Simulation summary

Formula	Space group	Case	Theory	Remark	Result
SiO2(101) (α-cristobalite, single SiOH: 4.9 nm⁻²)	-	surface O atom (bonded to Si, and to Sb of the adsorbate; 0.4 Å below the adsorbate-free surface's top heavy atom) beside the adsorbed product of the step O-Sb(OEt)2* + Se(SiMe3)2 → O-Sb(OEt)(Se(SiMe3))* + SiMe3(OEt) (earlier: Sb(OEt)3 binds at O-H and loses OEt as EtOH), areal coverage of 0.61 per square nanometer	r2SCAN+rVV10	the product may have lower forms	bond length O-Si 1.60 Å; bond length O-Sb (to the adsorbate) 1.95 Å
alpha-quartz GeO2	P3121	germanium-site vacancy (V(Ge)), total magnetization (μB): 0 for q = -2, 1 for q = -3, metastable minimum for q = -2	HISS	a lower electronic state was found; one charge is never the lowest (negative U); an unsure charge correction; from an extrapolated curve; such values missed their lab check	relaxation energy (charge -3, from the geometry of charge -2) 1.11 eV